First-principles data

a-InGaZnO (In:Ga:Zn = 2:1:3), In atom (with a share of the trapped electrons; neighbours O at 2.08, 2.21, 2.22 and 2.32 Å; nearest metal Zn at 2.71 Å; 2.45 Å from the defect) at an O vacancy holding one H (charge -1; as H on metal; the missing O was bonded to 2 In and 1 Ga; nearest metals Ga at 2.0 Å, In at 2.4 Å, In at 2.4 Å, Zn at 3.1 Å and Ga at 3.1 Å) by HSE06 ΔSCF on r2SCAN geometries (remark: not checked against measurements; a learned potential made the glass; it may ionize in a larger cell; metals trap two of the electrons, and in HSE06 such forms are almost never as stable as charge +1; includes a lasting rearrangement of the glass; without the cell's charged background, about 0.2 eV higher per unit of positive charge) => core-level In 3d binding-energy shift (relative to its element's mean in the defect-free film) -0.39 eV
a-InGaZnO (In:Ga:Zn = 2:3:1), In atom (neighbours O at 2.08, 2.12, 2.15 and 2.30 Å; H at 1.82 Å; nearest metal Ga at 3.18 Å; 1.82 Å from the defect) at an O vacancy holding two H (charge 0; as two H on metals; the missing O was bonded to 2 In and 2 Ga; nearest metals Ga at 2.2 Å, In at 2.3 Å, In at 2.4 Å, Ga at 2.5 Å and In at 3.4 Å) by r2SCAN ΔSCF (remark: not checked against measurements; a learned potential made the glass) => core-level In 3d binding-energy shift (relative to its element's mean in the defect-free film) -0.14 eV
amorphous In-Zn oxide (In:Zn = 2:1), In atom (neighbours O at 2.03, 2.12, 2.18, 2.24 and 2.26 Å; nearest metal In at 3.08 Å; 3.99 Å from the defect) at an O vacancy (charge +2; the missing O was bonded to 3 In and 1 Zn; nearest metals Zn at 2.1 Å, In at 2.4 Å, In at 2.5 Å, In at 3.0 Å and Zn at 3.7 Å) by LAK ΔSCF on r2SCAN geometries (remark: not checked against measurements; a learned potential made the glass; includes a lasting rearrangement of the glass; without the cell's charged background, about 0.2 eV higher per unit of positive charge) => core-level In 3d binding-energy shift (relative to its element's mean in the defect-free film) 0.13 eV
a-InGaZnO (In:Ga:Zn = 2:1:2), In atom (with a share of the trapped electrons; neighbours O at 2.16, 2.22 and 2.25 Å; H at 2.29 Å; nearest metal Zn at 2.95 Å; 1.82 Å from the defect) at an O vacancy holding one H (charge -1; as H on metal; the missing O was bonded to 3 In and 1 Zn; nearest metals In at 1.8 Å, In at 2.2 Å, Zn at 2.2 Å, In at 2.3 Å and Zn at 3.7 Å) by HSE06 ΔSCF on r2SCAN geometries (remark: not checked against measurements; a learned potential made the glass; it may ionize in a larger cell; metals trap two of the electrons, and in HSE06 such forms are almost never as stable as charge +1; without the cell's charged background, about 0.2 eV higher per unit of positive charge) => core-level In 3d binding-energy shift (relative to its element's mean in the defect-free film) -0.69 eV
a-InZnO (In:Zn = 5:1), In atom (with a share of the trapped electrons; neighbours O at 2.07, 2.26 and 2.28 Å; nearest metal In at 2.93 Å; 2.61 Å from the defect) at interstitial H (charge -1; as a hydroxyl; nearest metals In at 2.6 Å, In at 2.6 Å, In at 2.7 Å, Zn at 2.9 Å and In at 2.9 Å) by HSE06 ΔSCF on r2SCAN geometries (remark: not checked against measurements; a learned potential made the glass; it may ionize in a larger cell; metals trap two of the electrons, and in HSE06 such forms are almost never as stable as charge +1; includes a lasting rearrangement of the glass; without the cell's charged background, about 0.2 eV higher per unit of positive charge) => core-level In 3d binding-energy shift (relative to its element's mean in the defect-free film) -0.15 eV
amorphous In-Ga-Zn oxide (In:Ga:Zn = 5:1:6), In atom (with a share of the trapped electrons; neighbours O at 2.14, 2.15 and 2.20 Å; nearest metal Ga at 2.77 Å; 1.7 Å from the defect) at an O vacancy holding one H (charge -1; as H on metal; the missing O was bonded to 2 In and 1 Ga; nearest metals Ga at 1.6 Å, In at 1.7 Å, In at 2.4 Å, Zn at 3.3 Å and Zn at 3.7 Å) by HSE06 ΔSCF on r2SCAN geometries (remark: not checked against measurements; a learned potential made the glass; it may ionize in a larger cell; metals trap two of the electrons, and in HSE06 such forms are almost never as stable as charge +1; without the cell's charged background, about 0.2 eV higher per unit of positive charge) => core-level In 3d binding-energy shift (relative to its element's mean in the defect-free film) -0.44 eV
a-InGaZnO (In:Ga:Zn = 4:1:1), In atom (neighbours O at 2.13, 2.16, 2.20, 2.25 and 2.28 Å; H at 1.78 Å; nearest metal In at 3.21 Å; 1.78 Å from the defect) at an O vacancy holding two H (charge 0; as two H on metals; the missing O was bonded to 3 In; nearest metals In at 2.1 Å, In at 2.2 Å, In at 2.2 Å, In at 3.0 Å and In at 3.4 Å) by LAK ΔSCF on r2SCAN geometries (remark: not checked against measurements; a learned potential made the glass) => core-level In 3d binding-energy shift (relative to its element's mean in the defect-free film) -0.12 eV
amorphous In2O3, In atom (with a share of the trapped electrons; neighbours O at 2.16, 2.22, 2.27 and 2.33 Å; nearest metal In at 2.83 Å; 3.34 Å from the defect) at interstitial H (charge -1; as a hydroxyl; nearest metals In at 2.5 Å, In at 2.6 Å, In at 2.8 Å, In at 2.8 Å and In at 3.0 Å) by r2SCAN ΔSCF (remark: not checked against measurements; a learned potential made the glass; it may ionize in a larger cell; metals trap two of the electrons, and in HSE06 such forms are almost never as stable as charge +1; includes a lasting rearrangement of the glass; without the cell's charged background, about 0.2 eV higher per unit of positive charge) => core-level In 3d binding-energy shift (relative to its element's mean in the defect-free film) -0.30 eV
low-density amorphous InGaZnO4 (5.53 g/cm³), In atom (with a share of the trapped electrons; neighbours O at 2.11, 2.17, 2.21 and 2.54 Å; nearest metal Zn at 2.73 Å; 1.75 Å from the defect) at an O vacancy with one H 3.2 Å away (charge -1; as H on metal; the missing O was bonded to 3 In and 1 Ga; the metals nearest to the vacant site are Zn at 1.4 Å, In at 1.8 Å, In at 2.3 Å, Ga at 3.0 Å and Ga at 3.5 Å) by HSE06 ΔSCF on r2SCAN geometries (remark: not checked against measurements; a learned potential made the glass; metals trap two of the electrons, and in HSE06 such forms are almost never as stable as charge +1; includes a lasting rearrangement of the glass; without the cell's charged background, about 0.2 eV higher per unit of positive charge) => core-level In 3d binding-energy shift (relative to its element's mean in the defect-free film) -0.23 eV